{"compound": "CuAu-I GaAlAs2", "system": "Na_Al defect, alloy with an ordered atomic arrangement", "method": "DD-RSH-CAM", "remark": "may be too deep", "(0/-) defect level above the top of the valence band [eV]": 0.46, "(0/-) defect level below the bottom of the conduction band [eV]": 1.57, "(-/2-) defect level above the top of the valence band [eV]": 0.76, "(-/2-) defect level below the bottom of the conduction band [eV]": 1.27}